First-principles data

Task: estimate the HSE06 result for the Sc_Al–V_N center in aluminum nitride (charge -1, spin 1, about Cs symmetry, nucleus: Al with 3 N at 1.91 to 1.93 Å, 2.82 Å from the atom with the most spin) (remark: the isotropic part lacks core polarization).
Answer: principal ²⁷Al hyperfine coupling of smallest magnitude 113 MHz, intermediate-magnitude principal component of A(²⁷Al) 118 MHz and ²⁷Al principal hyperfine constant Aii (largest in magnitude) 143 MHz